DFT results

Crystal  Space group  Case  Method  Remark  Surface energy σ [J m⁻²]
Ni$_2$SrGe (11$\bar{2}$0)  R$\bar{3}$m, #166  slab thickness = 6.1 Å  PET-OMat-S (machine-learned potential)  -  1.1
AgW$_7$ (100)  Cmmm, #65  slab thickness = 7.9 Å  r²SCAN+SOC  doubtful: it includes the strain energy of another functional's geometry  3.6